formula & system & method & remark & computed E$_{g}$ (counting any defect levels) [eV] \\
\hline
Mg-Ti co-doped wurtzite AlN with 12.5% Mg and 12.5% Ti on the cation sites & stress-free, one quasi-random Al36Mg6Ti6N48 cell & r²SCAN+rVV10 & the same calculation in HSE06 missed its lab check & 1.71 \\